Computed values

[hybrid DFT (HSE06)] cubic ReO3, H dopant on an O site (H_{O}), 1 in 24: mean density of states in a window of roughly ±0.4 eV centred on E_F = 0.193 states/eV per atom
[DFT (PBEsol)] La2Pt4AlSi3 (space group C222), In substituting for Si (4-fold site), 1 in 9: mean density of states in a window of roughly ±0.4 eV centred on E_F = 0.553 states/eV per atom
[DFT (PBEsol)] Mn3Co (space group Fm-3m, No. 225) (remark: doubtful): mean density of states in a window of roughly ±0.4 eV centred on E_F = 1.203 states/eV per atom, spin polarization ratio near the Fermi energy = 39.16 %, maximum spin magnetic moment on a single atom = 2.528 Bohr magnetons
[r2SCAN+rVV10] Sc3NiGa3Ge2 (space group P31m, No. 157), Si dopant on a Ge site (Si_{Ge}), 1 in 6: mean density of states in a window of roughly ±0.4 eV centred on E_F = 0.448 states/eV per atom
[hybrid DFT (HSE06)] Ni12AlSi3 (space group P4/mmm, No. 123), Pt dopant on a Ni site (Pt_{Ni}) (site 3 of 5), 8.33% Pt: mean density of states in a window of roughly ±0.4 eV centred on E_F = 0.505 states/eV per atom
[LAK] SnHf2MoS8 (space group C2/m, No. 12), neutral Sn on the Hf site (Sn_{Hf}), 24-atom cell: mean density of states in a window of roughly ±0.4 eV centred on E_F = 0.351 states/eV per atom
[DFT (PBEsol)] ScHf3Al8 (space group Cm), Cd substituting for Al (site 2 of 4), 1 in 24: mean density of states in a window of roughly ±0.4 eV centred on E_F = 0.382 states/eV per atom
[DFT (r2SCAN)] MgSc3Pt2 (space group Pmc21, No. 26), Ti dopant on a Sc site (Ti_{Sc}) (site 1 of 3), 1 in 12: mean density of states in a window of roughly ±0.4 eV centred on E_F = 0.757 states/eV per atom
[DFT (PBEsol)] Cr2NiB2 (space group Immm), Pt substituting for Ni, 1 in 7: mean density of states in a window of roughly ±0.4 eV centred on E_F = 0.662 states/eV per atom
[DFT (r2SCAN)] Hf2Ge (space group I4/mcm, No. 140), Zr dopant on a Hf site (Zr_{Hf}), 1 in 16: mean density of states in a window of roughly ±0.4 eV centred on E_F = 0.392 states/eV per atom
[DFT-LDA] δ-Ni2Al3: mean density of states in a window of roughly ±0.4 eV centred on E_F = 0.283 states/eV per atom
[DFT (r2SCAN)] NiRh2S4 (space group I41/amd): mean density of states in a window of roughly ±0.4 eV centred on E_F = 0.597 states/eV per atom
[DFT (PBEsol)] BaIrRhCu (space group R3m, No. 160), neutral Cu interstitial (Cu_{i}), 32-atom cell: mean density of states in a window of roughly ±0.4 eV centred on E_F = 0.889 states/eV per atom, spin polarization ratio near the Fermi energy = -3.87 %, maximum spin magnetic moment on a single atom = 0.207 Bohr magnetons
[hybrid DFT (HSE06)] In8N5P3 (space group Pm, No. 6), neutral Cu at an interstitial site (Cu_{i}), 32-atom cell: mean density of states in a window of roughly ±0.4 eV centred on E_F = 0.065 states/eV per atom
[DFT (PBEsol)] AgBrCl, atomically thin sheet: mean density of states in a window of roughly ±0.4 eV centred on E_F = 0.749 states/eV per atom
[mBEEF] Nb2Pd9Sb (space group P4/mmm), Mn substituting for Nb, 1 in 4: mean density of states in a window of roughly ±0.4 eV centred on E_F = 0.450 states/eV per atom, spin polarization ratio near the Fermi energy = 0.35 %, cell spin magnetic moment = 4.875 Bohr magnetons, maximum spin magnetic moment on a single atom = 4.320 Bohr magnetons